* YAgS2 (yttrium silver sulfide) in P212121: DFT (r2SCAN) m_e* 1.08 m0
* SrMgSeTe in R3m: DFT (r2SCAN) m_e* 0.40 m0
* CaSiGeO5 in C2/c: DFT (PBEsol) m_e* 0.46 m0
* BaW2S6 (barium tungsten sulfide) in C2/m: DFT (PBEsol) m_e* 0.52 m0
* Li2ZnSnTe4 (lithium zinc tin telluride) in I-42m: PBEsol+D3(BJ) (remark: doubtful) m_e* 0.22 m0
* CaHgZn2Te4 (calcium mercury zinc telluride) in I-4: DFT (r2SCAN) m_e* 0.13 m0
* ordered Mo0.75W0.25O3 in Cm: DFT (r2SCAN) (remark: doubtful) m_e* 0.47 m0
* Zn3Al2S5Se in R3: DFT-LDA m_e* 0.20 m0
* C4BiSbO6 in Cm: r2SCAN+D3(BJ) (remark: doubtful: two programs disagree under rVV10) m_e* 1.67 m0
* HgZn4Te5 in I-4m2: DFT (r2SCAN) m_e* 0.09 m0
* BeCdZn2S4 (beryllium cadmium zinc sulfide) in R3m: MGGAC m_e* 0.28 m0
* AuRhO2 in P63/mmc: DFT-LDA m_e* 0.53 m0
* Ga2Se2S3 in C2/m: rVV10 m_e* 0.20 m0
* Rb2P2SO5 in Imm2: DFT (r2SCAN) m_e* 0.64 m0
* AgAl3As2Te2 in P-4m2: DFT (r2SCAN) m_e* 0.39 m0
* Cd5OSe4 in I-4m2: r2SCAN+D3(BJ) m_e* 0.09 m0
* Cs2PdF3Cl in Amm2: r2SCAN+D3(BJ)-ATM (remark: doubtful) m_e* 2.38 m0
* ordered Al0.5Ga0.5P0.5As0.25Sb0.25 in Pmm2: DFT (PBEsol) (remark: doubtful) m_e* 0.16 m0
* ZnTlAlS3Te in P1: DFT (PBEsol) m_e* 0.16 m0
* NaAlP2Se4S2 in P1: rVV10 m_e* 0.31 m0
* K2SnSeTe in P21/m: DFT (PBEsol) m_e* 0.33 m0
* CsRb3TeHI in Imm2: DFT (r2SCAN) m_e* 0.46 m0
* RbKNaP in F-43m: hybrid DFT (HSE06) m_e* 0.16 m0
* MgAl2Se4 (magnesium aluminum selenide) in Cccm: TASK m_e* 0.45 m0
* ordered Ba0.75Ca0.25Se in Pm-3m: OFR2 m_e* 0.42 m0
* Zn7Se6Te in Imm2: DFT (r2SCAN) m_e* 0.12 m0
* ordered Mo0.25W0.75O2 in Pm-3m: DFT (r2SCAN) m_e* 0.91 m0
* CsRbCdZn2O4 in Cm: DFT-LDA m_e* 0.30 m0
* Mg4Zn3O7 (magnesium zinc oxide) in I4/mmm: DFT-LDA m_e* 0.34 m0
* Be2CdHgTe4 in I-4: TASK m_e* 0.25 m0
* Na2InBiI6 (sodium indium bismuth iodide) in R3: DFT (PBEsol) (remark: doubtful) m_e* 0.53 m0
* In2MnSnS4 (indium manganese tin sulfide) in I-42m: hybrid DFT (HSE06) m_e* 0.29 m0